First-principles data

* monoclinic ZrO2 (P21/c, #14), F incorporated on the O sublattice paired with Nb incorporated on the Zr sublattice (F_{O}–Nb_{Zr}), charge +1, spin 1/2, on the O site with 3 Zr at a mean 2.09 Å, about C1 symmetry, nucleus: Zr with 7 O at 2.05 to 2.29 Å, 3.37 Å from the atom with the most spin: HSE06 (remark: hardly checked against measurements for such a metal; the isotropic part lacks core polarization) axial ⁹¹Zr hyperfine coupling b (A∥ = a + 2b) -0.62 MHz
* sulfur on the oxygen site near the a-HfO2/1L-MoS2 interface, distance to interface 2 = 5.5 Å, in a-HfO2, Hf coordination number 3: TASK (remark: one site in one model; one charge is only metastable; not converged with the cell's size; its depth differs with its charge; the same calculation in HSE06 missed its lab check) transition level above valence band of monolayer MoS2 (+2/+1) 2.31 eV
* GaF3(01-12) at its fivefold site, reaction Ga* + F* + SiH4(g) → GaH* + SiH3F(g) at a top Ga atom (originally bonded to 5 F), 2.01 nm² cell: ωB97M-V//r²SCAN+rVV10 (remark: not checked against measurements; a state may be metastable) reaction energy of the ligand's uptake 0.19 eV
* adsorbate-free α-Al2O3(0001), etch step CF3I(g) → CF3 (on 1 O) + I (on 1 Al), with the surface's O-Al and O-Al formed (CF3I breaking its C-I bond), 1.37 nm² surface cell: transition-state theory on RPBE//r²SCAN+rVV10 (remark: not checked against measurements; the saddle may be that of another motion) log10 of the rate of crossing the barrier in s⁻¹ (from the gas at 1 Torr, per free site, 25 °C) -34.8, log10 of the rate of crossing the barrier in s⁻¹ (from the gas at 1 Torr, per free site, 250 °C) -19.2, log10 of the rate of crossing the barrier in s⁻¹ (from the gas at 1 Torr, per free site, 600 °C) -10.7
* zinc-blende GaP (F-43m), Si on Ga's site next to a vacancy of P, charge -1, spin 1/2, about C1 symmetry, nucleus: Ga with 4 P at 2.35 to 2.37 Å, 4.0 Å from the atom with the most spin: r²SCAN on HSE06 geometries (remark: a lower, rearranged state exists) net spin on the atom (in its Voronoi cell) 0.023 electrons
* cleavage of the Ge–Si bond by aqueous OH⁻ in the Ge(OH)F2-SiH3 cluster model of SiGe, plus 3 explicit H2O, etchant conc. 1 M, proceeding associatively: ωB97M-V/C-PCM//B3LYP-D4 (remark: this method missed its lab check; ωB97M-V's barriers for Ge and SiGe are far above those from measured etch rates) Gibbs energy barrier at 25 °C (largest rise from the reactants or any minimum reached first) 145.5 kJ/mol, log10 of the Eyring rate per bond in s⁻¹ (25 °C, 1 mol/L of etchant) -12.7
* ordered In0.25Al0.75As (P-43m, #215), La incorporated on the In sublattice (La_{In}), alloy with an ordered atomic arrangement: HSE06 distance from the La atom to its nearest neighbour, As (charge 0) 2.84 Å, displacement of the La atom from the lattice site (charge 0) 0.06 Å
* reaction Co(Me-amd)2* → Co(CH3NC(CH3)NCH2)(Me-amd)* + H* on Co/Si-terminated CoSi(100) precovered with 6.4 Cl per nm², 1.56 nm² cell, Me-amd: N,N'-dimethylacetamidinate: harmonic transition-state theory on r²SCAN+rVV10//rev-vdW-DF2 (remark: the same calculation in rev-vdW-DF2 missed its lab check on clean surfaces' barriers; the energy of spin polarization is rev-vdW-DF2's; the barrier may be far too high, as the path may not begin at the reactant's lowest pose; the surface itself rearranges; the layer rearranges into a higher form than its reference, and a lower one may exist; the barrier may be too low, as DFT didn't follow the whole path; the slab's lower magnetic state isn't used; may be too fast, as any rise to the separated fragments isn't counted; may be bound too weakly, as this method favours another spin) log10 of the forward rate constant in s⁻¹ (200 °C) 3.5, log10 of the forward rate constant in s⁻¹ (300 °C) 5.2, log10 of the forward rate constant in s⁻¹ (400 °C) 6.4
* SiH2Cl2* → SiH2Cl* + Cl* on Si-terminated CoSi2(111) with 4.0 Cp nm⁻² preadsorbed, surface cell area 1.49 nm²: harmonic transition-state theory on optB88-vdW//rev-vdW-DF2 (remark: the same calculation in rev-vdW-DF2 missed its lab check on clean surfaces' barriers; the layer has a lower arrangement that the search missed; the barrier may be too low, as DFT didn't follow the whole path) log10 of the forward rate constant in s⁻¹ (200 °C) -4.9, log10 of the forward rate constant in s⁻¹ (300 °C) -1.8, log10 of the forward rate constant in s⁻¹ (400 °C) 0.4, log10 of the reaction probability per collision from the gas (300 °C, if the layer doesn't block it) -12.8
* 4H-SiC (P63mc), F on C's site next to Sc on Si's site, 4H polytype, charge +1, spin 1/2, on the hexagonal site of C and the quasi-cubic site of Si, about Cs symmetry, nucleus: F with 2 Si at 1.88 to 1.89 Å and 1 Sc at 2.12 Å, part of the defect, 2.66 Å from the atom with the most spin: DD-PBE0 on HSE06 geometries isotropic ¹⁹F hyperfine coupling a 817 MHz, axial ¹⁹F hyperfine coupling b (A∥ = a + 2b) 79.6 MHz, net spin on the atom (in its Voronoi cell) 0.106 electrons
* substitutional C on the Si site with added F near the SiO2/4H-SiC{0001} interface, 3.2 Å deep in 4H-SiC, interface 1, Si-face (0001) 4H-SiC/SiO2: r²SCAN (remark: one site in one model; its depth differs with its charge; the same calculation in HSE06 missed its lab check) transition level above valence band of 4H-SiC (+1/0) 1.37 eV, transition level above valence band of 4H-SiC (0/-1) 2.23 eV
* PH3/α-cristobalite SiO2(101) with 4.9 Si–H nm⁻², adsorbed without dissociation, 0.61/nm²: r²SCAN+rVV10 in VASP (remark: not checked against measurements) adsorption energy (negative if bound) -0.19 eV
* a bilayer of SnSSe (Se-Sn-S from the bottom) on SnSe2 in AbC AcB stacking, sites lettered from the bottom, anions in capitals, strained to a common lattice: r²SCAN+rVV10 (remark: not checked against measurements) interlayer spacing between the facing atomic planes 3.136 Å, electrostatic potential step (vacuum above minus below) -291.7 mV, interlayer shear mode of rigid layers 16.6 cm-1, interlayer breathing mode of rigid layers 27.3 cm-1, electron transfer from the lower layer to the upper -0.16 ×10¹² cm⁻²
* gaseous Si(OMe)2(OiPr), name: isopropoxodimethoxosilicon: G0W0@ωB97X-D3(BJ)//ωB97X-D3(BJ) (remark: not checked against measurements) binding energy of occupied level 1 (counted from the highest, with levels of like energy grouped) 7.9 eV, binding energy of occupied level 2 (counted from the highest, with levels of like energy grouped) 10.8 eV, binding energy of occupied level 3 (counted from the highest, with levels of like energy grouped) 11.1 eV, binding energy of occupied level 4 (counted from the highest, with levels of like energy grouped) 11.5 eV, binding energy of occupied level 5 (counted from the highest, with levels of like energy grouped) 11.7 eV, binding energy of occupied level 6 (counted from the highest, with levels of like energy grouped) 11.9 eV
* ordered Hf0.5Zr0.5O2 (Pc, #7), W incorporated on the Hf sublattice paired with a H interstitial defect (W_{Hf}–H_{i}), total spin moment of 2 μB in the +1 charge state and 1 μB in the 0 charge state, with a metastable structure in the 0 charge state: r²SCAN (remark: from an extrapolated curve; such values missed their lab check) relaxation energy (charge 0, from the geometry of charge +1) 0.79 eV, Huang Rhys factor (charge 0, from the geometry of charge +1) 26
* (100)-oriented Si0.5Ge0.5 in the 2×1 dimer reconstruction with one chemisorbed Cl at every dimer atom, C atom (in C2H5; bonded to 3 H and C) of reacted GaEt3 (split into C4H10ClGa (with Cl from the slab, on Cl) and C2H5 (on Ge)), adsorbed at an areal density of 0.82/nm²: r²SCAN ΔSCF on r²SCAN+rVV10 geometries (remark: not checked against measurements; one random arrangement of the alloy; other products may be lower) core-level C 1s binding-energy shift (relative to C bonded to 3 H and C in gaseous GaEt3) -0.55 eV, initial-state part of the C 1s shift (relative to C bonded to 3 H and C in gaseous GaEt3) 1.09 eV, final-state (screening) part of the C 1s shift (relative to C bonded to 3 H and C in gaseous GaEt3) -1.64 eV